First-principles data

formula  space group  case  theory  surface energy γ [J/m²]
RbSrCl3  Pnma  (001) surface, 15.2 Å film  HSE  0.2
LaNb2Al4  I4/mmm  (100) surface, 7.0 Å film  GGA-PBEsol  1.7